First-principles data

We ran MVS on a 2D sheet of In3GaTe2Se2 (No. 6) (number of layers: 1) (remark: doubtful) and found that its electron affinity is 4.13 eV. When AlSb (sphalerite, F-43m) is measured, the bulk modulus is 59.3 GPa (300 K, from elastic constants, ultrasonic wave propagation). When wurtzite AlSb (P63mc) is calculated with PET-OMAD-S+D3(BJ) (machine-learned potential), the incompressibility is 55 GPa. When Ca6Zn5Ga (Cmmm) is calculated with HISS, the N(E) within ~0.4 eV of EF is 0.481 states/eV per atom. When FeGeOSe (No. 29) is calculated with rVV10 (remark: not the ground state), the calculated band gap is 0.00 eV. When the (11-20) surface of Cs2K2HgSb2 (No. 166) (6.1 Å slab) is calculated with HISS, the calculated band gap is 1.26 eV. We ran DFT-HSE06 on K2SrZn2Se2S2 (No. 8) and found that its calculated band gap is 2.75 eV. We ran DFT-r2SCAN on a neutral Ni vacancy (site 3 of 4) in Mn2PtNi9 (Cmmm) (24-atom cell) and found that its average nearest-neighbor outward relaxation at the defect site is -0.017 angstrom and its maximum host-atom displacement Δr_max is 0.142 angstrom. When Hf4Ir4Co4ZnIn3 (No. 215) is calculated with PBEsol+DMFT, the calculated band gap is 0.00 eV. When Hf2ZrTaFe8 (P3m1) is calculated with DFT-PBEsol, the N(E) within ~0.4 eV of EF is 1.113 states/eV per atom, the near-EF spin polarization is -11.35 %, the Hill-averaged shear modulus GH is 82.76 GPa, the Hill-averaged Young's modulus is 215.8 GPa, the C11 is 281.1 GPa and the C12 is 124.6 GPa. When the (11-20) surface of MnFe (No. 187) (4.9 Å slab) is calculated with N12 (remark: doubtful), the work function Φ is 3.74 eV. When SmPdZn (No. 189) is calculated with DFT-PBEsol, the average volume per atom is 19.9 Å^3/atom. We ran DFT-r2SCAN on the (001) surface of AuAsTe (C2/m) (6.6 Å film) and found that its calculated smallest valence-to-conduction band gap at the same k-point is 1.251 eV. When a lutetium atom occupying a platinum lattice site in cooperite (PtS) (1/16 substitution) is calculated with DFT-r2SCAN, the cell parameter a is 3.517 angstrom, the c lattice constant is 6.170 angstrom, the avg. dopant–NN distance (4 neighbors) is 2.603 angstrom and the change in cell volume per atom is 2.207 %. When a neutral iridium interstitial in Ti6Ir5 (No. 65) (supercell size: 33 atoms, chemical potential limit: Ir-rich) is calculated with DFT-PBEsol, the defect formation enthalpy ΔHf is -1.64 eV. When a neutral aluminum vacancy in Pt5Al (No. 123) (supercell size: 54 atoms, chemical potential limit: Al-rich) is calculated with DFT-PBEsol, the defect formation enthalpy ΔHf is 2.59 eV. We ran DFT-HSE06 on the (110) surface of Ta2Ni2GeSi (Pmc21) (9.8 Å film) and found that its calculated band gap is 0.00 eV. We ran DFT-PBEsol on the (001) surface of FeNi3P2 (No. 15) (10.3 Å slab) and found that its net spin moment is 0.09 μB per atom. We ran PBEsol+DMFT on MoWFe4Pt6 (No. 139) and found that its largest long-lived d-shell local moment in the paramagnetic state is 2.669 μ_B and its instantaneous d-shell moment (maximum over sites) is 2.862 μ_B. We ran r2SCAN+rVV10 on the (100) surface of La2TaN3O (Immm) (4.0 Å film) and found that its surface formation energy is 1.28 J m⁻². We ran TPSS on HgTeSe2 (No. 12) (remark: doubtful: it includes the strain energy of another functional's geometry) and found that its formation energy per atom is -0.08 eV atom⁻¹. We ran DFT-PBEsol on the (100) surface of TiRh5Zn2 (I4/mmm) (5.9 Å film) and found that its N(E) within ~0.2 eV of EF is 1.064 states/eV per atom. We ran DFT-PBEsol on neutral aluminum on the indium site (site 5 of 5) in In5AlP5As (No. 6) (24-atom simulation cell, with respect to the elemental phases) and found that its defect formation enthalpy ΔHf is -0.64 eV. When a neutral zinc vacancy in Rb2SnZn2Te4 (No. 2) (calculated in a cell of 27 atoms) is calculated with DFT-PBEsol, the average nearest-neighbor outward relaxation at the defect site is 0.117 angstrom and the maximum host-atom displacement Δr_max is 0.209 angstrom. We ran MS0 on a neutral aluminum vacancy (next to 6 Al, 2 Co, 4 Ni and 2 Ru) in Ru3CoNi2Al6 (No. 38) (calculated in a cell of 24 atoms) and found that its N(E) within ~0.4 eV of EF is 0.551 states/eV per atom.